Simulation summary

monoclinic HfO2 in P21/c, S on O's site next to a vacancy of O, charge -1, spin 1/2, on the O site with 3 Hf at a mean 2.08 Å and the O site with 3 Hf at a mean 2.08 Å, about C1 symmetry, nucleus: S with 4 Hf at 2.37 to 3.03 Å and 1 O at 2.72 Å, part of the defect, 2.37 Å from the atom with the most spin | r2SCAN on HSE06 geometries (remark: this charge is never the stable one) | CQ(³³S) -5.94 MHz | integrated spin magnetization in the atom's Voronoi volume 0.037 electrons